Calculated properties

MgCp2 adsorbed on bare Co(0001), intact molecule, surface coverage 1.19 nm^-2 by vdW-DF2 (remark: partly dissociated, with a bond stretched by over 18%; at best metastable, as a reacted form is lower in r2SCAN+rVV10) -> length of the shortest adsorbate-to-surface Mg-Co bond 2.72 Å